Simulation summary

compound	system	theory	remark	result
EtSH adsorbed on fluorinated wurtzite ZnO(10-10), with 11.9 F per nm²	associative (non-dissociative) adsorption at 0.75 nm⁻²	r2SCAN+rVV10	not checked against measurements; the surface is metastable, as it has a lower form; a bond of the surface opens	E_ads (negative for stable adsorption) -1.16 eV
RuCp2 adsorbed on Al-terminated RuAl(100) precovered with 14.9 Al per nm²	A = 1.61 nm²	r2SCAN+rVV10//rev-vdW-DF2	the same calculation in rev-vdW-DF2 missed its lab check on clean surfaces; the layer is metastable	adsorption energy (negative values indicate binding) -0.78 eV
H2O/Mo(110)	-	r2SCAN+rVV10//rev-vdW-DF2	the same calculation in rev-vdW-DF2 missed its lab check	adsorption energy (negative values indicate binding) -0.79 eV
Ru(CH2CHCHCH2)(CO)3/Ru(0001)	-	optB88-vdW//rev-vdW-DF2	the same calculation in rev-vdW-DF2 missed its lab check	adsorption energy (negative values indicate binding) -4.00 eV; formation energy taking Ru(s), CH4(g), H2O(g) and H2(g) as the reference states 5.92 eV
fluorinated α-Al2O3(0001) (15.3 bridging F/nm²) with adsorbed GaCl3	associative (non-dissociative) adsorption at 0.73 nm⁻²	r2SCAN+rVV10	not checked against measurements; counts from the monomer, though the vapour can be largely dimers	E_ads (negative for stable adsorption) -0.39 eV
AlH(CH3)Cl adsorbed on the Al/Sc termination of Al3Sc(111)	-	optB88-vdW//rev-vdW-DF2	the same calculation in rev-vdW-DF2 missed its lab check; some starts fell apart, so it may be short-lived	adsorption energy (negative values indicate binding) -1.71 eV; formation energy taking Al(s), CH4(g), HCl(g) and H2(g) as the reference states -1.95 eV
EtSH adsorbed on Si0.5Ge0.5(100)-(2×1), with one H on each dimer atom	associative (non-dissociative) adsorption at 0.82 nm⁻²	ωB97M-V//r2SCAN+rVV10	not checked against measurements; one random arrangement of the alloy	E_ads (negative for stable adsorption) -0.35 eV
CH3CH2CH3* on the Si-terminated RhSi(011) surface (MnP structure type, axes b < a < c)	-	optB88-vdW//rev-vdW-DF2	the same calculation in rev-vdW-DF2 missed its lab check	adsorption energy (negative values indicate binding) -0.44 eV; formation energy referenced to gas-phase CH4 and H2 0.90 eV
Ni(EtCp)2 adsorbed on Ni/Si-terminated NiSi(111) precovered with 2.6 Si per nm²	A = 1.54 nm²	optB88-vdW//rev-vdW-DF2	the same calculation in rev-vdW-DF2 missed its lab check on clean surfaces	adsorption energy (negative values indicate binding) -1.92 eV; change in adsorbate binding energy from the clean surface (positive = weakened, negative = strengthened) 0.29 eV
Al(CH3CH(CH2)CH3)2(acac)* on Al–Ni-terminated NiAl(110)	acac: acetylacetonate	RPBE//rev-vdW-DF2	the same calculation in rev-vdW-DF2 missed its lab check	adsorption energy (negative values indicate binding) 1.40 eV; formation energy taking Al(s), CH4(g), H2O(g) and H2(g) as the reference states 12.32 eV
SiMe3Cl adsorbed on Si(111), with one H on each top Si atom	coverage 0.87 per nm², intact	rev-vdW-DF2//r2SCAN+rVV10	not checked against measurements	E_ads (negative for stable adsorption) -0.29 eV
SiH3N(C(CH3)(NCH(CH3)2))(CH(CH3)2) adsorbed on Co(0001)	-	r2SCAN+rVV10//rev-vdW-DF2	the same calculation in rev-vdW-DF2 missed its lab check; some starts fell apart, so it may be short-lived	adsorption energy (negative values indicate binding) -0.70 eV; ΔE_f [CH4(g)/NH3(g)/SiH4(g)/H2(g) reference] 6.69 eV
PH3 on the Si-terminated PtSi(011) surface (axes b < a < c)	-	RPBE//rev-vdW-DF2	the same calculation in rev-vdW-DF2 missed its lab check	adsorption energy (negative values indicate binding) -0.32 eV
C2H4 on an AlN(0001) slab with NH2 on three out of four top Al atoms and NH3 on the others	associative (non-dissociative) adsorption at 1.00 nm⁻²	HSE06-D3//r2SCAN+rVV10	not checked against measurements; the slab has an unscreened polarization field	E_ads (negative for stable adsorption) -0.23 eV
Sn(NMe2)4 adsorbed on β-Si3N4(0001) with 6.0 F and 6.0 NH per nm²	coverage 0.67 per nm², intact	RPBE-D3//r2SCAN+rVV10	not checked against measurements	E_ads (negative for stable adsorption) -0.65 eV
ClF3 on 1 ML H-capped 4H-SiC(0001) (one H atop each top Si)	associative (non-dissociative) adsorption at 1.02 nm⁻²	r2SCAN+rVV10	not checked against measurements; at best metastable, as a reacted form is lower in r2SCAN+rVV10	E_ads (negative for stable adsorption) -0.25 eV
GeH4 adsorbate on non-crystalline HfO2 with an areal density of 6.7 OH groups per nm²	associative (non-dissociative) adsorption at 0.84 nm⁻²	RPBE-D3//r2SCAN+rVV10	not checked against measurements; one small patch, and a learned potential made the glass	E_ads (negative for stable adsorption) -0.42 eV
adsorbed C2H4 on Si-terminated C54-TiSi2(111)	-	rev-vdW-DF2	this method missed its lab check	adsorption energy (negative values indicate binding) -0.85 eV; formation energy referenced to gas-phase CH4 and H2 1.50 eV
Ta(NtBu)(NEt2)3 adsorbed on bare anatase TiO2(101)	coverage 0.52 per nm², intact	r2SCAN+rVV10	not checked against measurements	E_ads (negative for stable adsorption) -1.71 eV
SiMe3Cl adsorbed on amorphous InGaZnO4 with 6.9 OH per nm²	coverage 0.86 per nm², intact	ωB97M-V//r2SCAN+rVV10	not checked against measurements; partly dissociated, with a bond stretched by over 18%; one small patch, and a learned potential made the glass; the surface is metastable, as it has a lower form; at best metastable, as a reacted form is lower in r2SCAN+rVV10	E_ads (negative for stable adsorption) -0.83 eV
Co(CO)4 adsorbed on Si-terminated CoSi2(111) precovered with 3.6 CO per nm²	1.12 nm² cell	RPBE//rev-vdW-DF2	the same calculation in rev-vdW-DF2 missed its lab check on clean surfaces	adsorption energy (negative values indicate binding) -0.22 eV; change in adsorbate binding energy from the clean surface (positive = weakened, negative = strengthened) 0.36 eV
atomic Cl adsorbed on amorphous SiO2 with 4.1 Si-CH3 per nm²	coverage of 0.69 × 10¹⁴ cm⁻²	HSE06-D3//r2SCAN+rVV10	not checked against measurements; one small patch, and a learned potential made the glass; at best metastable, as a reacted form is lower in r2SCAN+rVV10	E_ads (negative for stable adsorption) -0.33 eV; adsorption energy referenced to half a gas-phase Cl2 molecule 0.98 eV
SiCl4 adsorbed on monolayer MoS2 (freestanding)	associative (non-dissociative) adsorption at 0.72 nm⁻²	ωB97M-V//r2SCAN+rVV10	not checked against measurements	E_ads (negative for stable adsorption) -0.47 eV
(CH3)3SiCl adsorbed on bare W(110)	associative (non-dissociative) adsorption at 0.88 nm⁻²	r2SCAN+rVV10	this method missed its lab check; at best metastable, as a reacted form is lower in r2SCAN+rVV10	E_ads (negative for stable adsorption) -0.79 eV